Calculated properties

[r²SCAN+rVV10] Ho4MgS7 [C2/m]: bulk modulus = 79 GPa
[r²SCAN+U] BaMn2O(PO4)2 [Pnma]: bulk modulus = 94 GPa
[DFT (r2SCAN)] Hg5O4Br2 [Ibam]: bulk modulus = 53 GPa
[DFT-PBEsol] DyMoC2 [Pnma]: bulk modulus = 217 GPa